Crystal; Symmetry; Case; Method; Result
GaGeS; R-3m; absolute temperature 600 K; r2SCAN+rVV10; "lattice thermal conductivity along the a axis 9.8 W/m-K; lattice thermal conductivity along [010] 9.8 W/m-K; lattice part of the thermal conductivity along c 1.4 W/m-K"
KInP2O7; P21/c; -; r²SCAN; "phonon cut-off frequency ν_max 1267 1/cm; highest LO phonon frequency at Γ 1267 1/cm; first moment of the normalized phonon density of states 469 1/cm; Debye temperature from the mean lattice vibrational frequency 900 K; max. phononic bandgap width 141 1/cm; zero-point energy 87.3 meV atom⁻¹"
Ca2HfWO6; P21/c; -; r2SCAN+U and HSE06; "strongest IR peak position 538 1/cm; highest infrared intensity among the vibrational modes 1400 km/mol; ΣI_IR 11003 km/mol; highest polar longitudinal optical phonon frequency 726 1/cm"
ordered CaSe0.8S0.2; Immm; absolute temperature 300 K; r2SCAN+rVV10; "phonon frequency below which 50% of the heat is carried 64 1/cm; phonon frequency below which 90% of the heat is carried 128 1/cm"